At the r2SCAN+rVV10 level, a Ga atom (bonded to 3 C, and to O of the surface) of intact adsorbed GaEt3 on bare MgO(100) (coverage 0.71 per nm²) shows a minimum Ga–C bond length of 2.00 Å, a Ga-C bond length (max) of 2.03 Å, a bond length between adsorbate Ga and surface O of 2.06 Å and a height above the topmost non-hydrogen atom of the adsorbate-free surface of 2.2 Å.